formula & space group & method & formation energy [eV/atom] \\
\hline
AlAsSe3 & C2/m & MACE-MPA-0+D3(BJ) (machine-learned potential) & -0.43 \\